PBEsol on rescaled r²SCAN geometries gives the Si-F pair (Si on Cu's site and F on Cu's site) in Cu in Fm-3m (108-site supercell) (remark: the same calculation in r2SCAN missed its lab check on indium's pairs in Cu and Ag) an Eb of the most stable configuration found (Eb > 0 for attraction) of 0.104 eV.